1. Zr6CN [P312]: LDA density of states within about 0.4 eV of the Fermi energy 0.890 states/eV per atom